Compound	Space group	System	Theory	Migration barrier for Ba by vacancies along the easiest path, by HSE06 [eV]
orthorhombic barium disilicide	Pnma	ion: Ba, by: vacancy, directions: 1	a search for hops corrected in HSE06 (with a learned potential, which alone relaxed some or all structures)	1.10